{"compound": "ordered Hf₀.₅Zr₀.₅O₂", "space_group": "No. 7", "system": "S at the O position, O site, 2 Hf + 1 Zr neighbours at a mean 2.11 Å, net moment 1 μB at charge +1 and 0 μB at charge 0", "method": "DD-r²SCAN", "remark": "one charge is never the lowest (negative U); such values missed their lab check", "classical (Franck-Condon) emission energy for radiative electron capture at charge +1 [eV]": 3.43, "vertical excitation energy from the defect level to the CBM, initial charge state 0 [eV]": 5.39}
{"compound": "monoclinic hafnium dioxide", "space_group": "No. 14", "system": "complex formed by a missing O atom and W at the Hf position, O site with 4 Hf ligands, mean bond length 2.20 Å, net spin moment 1 μB when the charge is +1 and 2 μB when it is 0", "method": "HISS", "remark": "such values missed their lab check", "classical (Franck-Condon) emission energy for radiative electron capture at charge +1 [eV]": 1.43, "vertical excitation energy from the defect level to the CBM, initial charge state 0 [eV]": 3.23}